First-principles data

We ran HSE06@PBE on ordered In0.75Al0.25N in Pc ((001) biaxial strain, ε = +2%) and found that its calculated bandgap is 1.2 eV.